First-principles data

[TASK] K₂VBr₆ (C2/m, #12), (001) surface plane, film thickness 11.8 Å: CBM depth below vacuum = 5.60 eV
[DFT (PBEsol)] CaZnAsCl, sheet: CBM depth below vacuum = 3.94 eV
[HISS] HgZn₄S₃Se₂ (Imm2, #44), (100) surface plane, film thickness 3.9 Å: CBM depth below vacuum = 3.30 eV
[DFT (r2SCAN)] BaZrO₃ (BZO) (R3̄c, #167), (112̄0) surface plane, film thickness 8.9 Å: CBM depth below vacuum = 2.03 eV
[HISS] Tl2PtCl4Br2 (I4/mmm), (101) surface, 5.7 Å film: CBM depth below vacuum = 4.50 eV
[hybrid DFT (HSE06)] Fr₂Se₃ (Cmc2₁, #36), (110) surface plane, film thickness 19.5 Å: CBM depth below vacuum = 2.31 eV
[WC] K3F2Br (Immm), (100) surface, 6.4 Å film: CBM depth below vacuum = 0.74 eV
[hybrid DFT (HSE06)] Bi₂Sb₂Se₃Te₃, neutral antisite Sb on the Te sublattice (6-fold site) in a sheet, periodic cell with 20 atoms: CBM depth below vacuum = 5.05 eV
[DFT (PBEsol)] Cs₂TiBr₅I (I4mm, #107), (100) surface plane, film thickness 7.7 Å: CBM depth below vacuum = 4.69 eV
[r2SCAN+rVV10] Ba₂BiNbO₆ (C2/m, #12), (010) surface plane, film thickness 6.0 Å: CBM depth below vacuum = 2.19 eV
[DFT (r2SCAN)] KZrSe₂F (P2₁/m, #11), (010) surface plane, film thickness 3.8 Å: CBM depth below vacuum = 3.80 eV
[HSE06+D3] Ga₂TeS (P3̄m1, #164), sheet, 4-layer-thick film: CBM depth below vacuum = 4.19 eV
[DFT (LDA)] K₂Ag₂GeS₄ (Fddd, #70), (001) surface plane, film thickness 20.7 Å: CBM depth below vacuum = 3.40 eV
[DFT (r2SCAN)] ZrSn2PtSe8 (C2), sheet, 1 layer: CBM depth below vacuum = 5.09 eV
[hybrid DFT (HSE06)] CsTlCu₂Cl₄ (I222, #23), (010) surface plane, film thickness 4.0 Å: CBM depth below vacuum = 2.02 eV
[HSEsol] ScSeS (C2/m, #12), (110) surface plane, film thickness 14.5 Å: CBM depth below vacuum = 3.30 eV
[DFT (r2SCAN)] MgV₂O₂F₈, sheet: CBM depth below vacuum = 6.40 eV
[SCAN] BeZnS₂ (Pmn2₁, #31), (110) surface plane, film thickness 9.7 Å: CBM depth below vacuum = 3.50 eV
[TM] Ba₂MgS₂I₂ (I4/mmm, #139), (100) surface plane, film thickness 7.4 Å: CBM depth below vacuum = 2.51 eV
[DFT (r2SCAN)] NaRhF₆ (Fm3̄m, #225), (001) surface plane, film thickness 8.3 Å: CBM depth below vacuum = 7.76 eV
[TASK] GeI₂ (germanium diiodide) (P3̄m1, #164), sheet, 1 ML: CBM depth below vacuum = 3.00 eV
[DFT (PBEsol)] RbK₄F₅, (110) film, ~11 Å thick ({321} of the parent cubic lattice), outermost K replaced by Tl: CBM depth below vacuum = 1.38 eV
[AM05] CdHg₂Zn₂Te₅ (C2, #5), (100) surface plane, film thickness 15.0 Å: CBM depth below vacuum = 4.24 eV
[vdW-DF-cx] Ga₃PAs₂ (C2, #5), (100) surface plane, film thickness 5.9 Å: CBM depth below vacuum = 4.72 eV
[AM05] LuCuO2 (R-3m), (11-20) surface, 6.8 Å film: CBM depth below vacuum = 2.04 eV
[hybrid DFT (HSE06)] Ba2CaTeO6 (Fm-3m), (110) surface, 11.8 Å film: CBM depth below vacuum = 2.49 eV
[DFT (PBEsol)] Li2TeI6, sheet: CBM depth below vacuum = 4.24 eV
[DFT (r2SCAN)] MgSnPAs (Cc), (010) surface, 4.2 Å film: CBM depth below vacuum = 4.09 eV
[mTASK] WSSe (Pnnm, #58), sheet, 1 ML: CBM depth below vacuum = 3.38 eV
[PBEsol+D3(BJ)] BaSe₂S (P4̄2₁m, #113), (100) surface plane, film thickness 14.1 Å: CBM depth below vacuum = 4.02 eV
[HSEsol] Ga₄N₃As (Cm, #8), (010) surface plane, film thickness 5.0 Å: CBM depth below vacuum = 4.08 eV
[DFT (LDA)] GaAl3PSb3 (R3m), (11-20) surface, 6.4 Å film: CBM depth below vacuum = 5.01 eV